Formula & Symmetry & Functional & ΔE$_{f}$ [eV/atom] \\
\hline
Y2NiSi2 & Cmcm & r²SCAN & -0.8 \\
orthorhombic BaYb$_{2}$Lu$_{2}$O$_{6}$ & Cmcm, #63 & r²SCAN & -3.4 \\
tetragonal TbCr$_{2}$Si$_{2}$ & I4/mmm, #139 & PBE & -0.5 \\
tetragonal MoBeSi & P4/nmm, #129 & PBE & -0.2 \\